Simulation summary

formula	system	functional	remark	s-like net spin within the atom's PAW radius [electrons]	l = 1 projected spin population in the atom's PAW augmentation sphere [electrons]	d-orbital spin population in the atom's PAW sphere [electrons]
low-density a-InGaZnO4 (ρ = 5.24 g/cm³)	Zn atom (neighbours O at 1.97, 1.99, 2.02 and 2.09 Å; nearest metal Ga at 2.92 Å; 3.9 Å from the defect) at an O vacancy (charge +1; the missing O was bonded to 1 In, 1 Ga and 1 Zn; nearest metals Ga at 1.6 Å, Zn at 2.4 Å, In at 3.3 Å, Zn at 3.3 Å and Zn at 3.4 Å)	HSE06 on r2SCAN geometries	a learned potential made the glass; this form is never the stable one in HSE06	0.004	0.000	0.002